First-principles data

Task: estimate the HSE result for monoclinic TaMgYSrO6 (space group #4).
Answer: calculated bandgap 6.00 eV

Task: estimate the r2SCAN+U result for triclinic V8Co3O24 (space group #2).
Answer: K0 51 GPa

Task: estimate the r²SCAN result for tetragonal SnGa2MgN4 (space group #121).
Answer: cell volume per atom 12.6 Å^3/atom

Task: estimate the RPBE result for trigonal InBi4Te7 (space group #164) (remark: on (0001)).
Answer: RPBE electric double-layer capacitance 10.8 μF/cm² and RPBE potential of zero charge U_PZC -0.15 V

Q: What does an optimally tuned hybrid with spin-orbit coupling give for hexagonal TiAlRbO4 (space group #173)?
A: The calculated bandgap is 7.59 eV.

Task: estimate the r²SCAN result for the (10-12) face of hexagonal Ni4LaB (space group #191) (no spin).
Answer: E_vac − EF 3.67 eV

Task: estimate the r²SCAN result for orthorhombic NiAs (nickel arsenide) (space group #63).
Answer: magnetic moment 0.00 μB/atom

Q: What does r2SCAN+rVV10 give for monoclinic In3AgSe5 (space group #8)?
A: The shear modulus μ is 13 GPa and the Young modulus is 36 GPa.

Task: estimate the r2SCAN+D4 result for AuGe16F31 (space group P1).
Answer: magnetic moment 0.00 μB/atom

Q: What does HSEsol give for Sr2Be(SO4)(OH)2F2 (space group C2)?
A: The formation enthalpy is -2.53 eV atom⁻¹.

Task: estimate the DD-RSH-CAM result for monoclinic GaLa2N3 (space group #15).
Answer: calculated fundamental gap at the DD-RSH-CAM level 2.74 eV

Task: estimate the r²SCAN result for the (100) surface of Ru2TiGe (space group Fm-3m).
Answer: E_vac − EF 3.49 eV

Task: estimate the r²SCAN result for orthorhombic Mo2Hf2SiO12 (space group #60).
Answer: cell volume per atom 17.4 Å^3/atom

Task: estimate the r2SCANh result for trigonal SnCsIO6 (space group #149).
Answer: magnetic moment 0.00 μB/atom

Task: estimate the band alignment in G0W0 (on r2SCAN's bands) result for the (110) surface of Li2BiTaO6 (space group P2/c).
Answer: ionization energy (G0W0) 8.60 eV and electron affinity χ of the lowest-energy surface from G_0W_0 5.06 eV

Task: estimate the r²SCAN result for cubic Lu2Si2O7 (lutetium pyrosilicate) (space group #227).
Answer: formation enthalpy -3.35 eV atom⁻¹